{"compound": "A15 Mo3Al", "space_group": "Pm-3n", "system": "at 12 GPa", "method": "MACE-MPA-0 (machine-learned potential)", "volume per atom [A^3/atom]": 14.7}